DFT results

AlGa4Mg [#191] was studied in DFT (r2SCAN), where its optical absorption per unit volume of a small spherical particle in water between 400 and 700 nm equals 3.9 μm²/μm³ and its optical absorption per unit volume of a small spherical particle in water between 700 and 1350 nm equals 0.60 μm²/μm³.

Within DFT (r2SCAN), SnZnRhCo [#216] is found to have an optical absorption per unit volume of a small spherical particle in water between 400 and 700 nm of 22 μm²/μm³ and an optical absorption per unit volume of a small spherical particle in water between 700 and 1350 nm of 5.4 μm²/μm³.

InKGe [#129] was studied in DFT (r2SCAN), where its optical absorption per unit volume of a small spherical particle in water between 400 and 700 nm equals 13 μm²/μm³ and its optical absorption per unit volume of a small spherical particle in water between 700 and 1350 nm equals 3.2 μm²/μm³.

Ir2Ru [#71] was studied in DFT (r2SCAN), where its optical absorption per unit volume of a small spherical particle in water between 400 and 700 nm equals 6.4 μm²/μm³ and its optical absorption per unit volume of a small spherical particle in water between 700 and 1350 nm equals 2.0 μm²/μm³.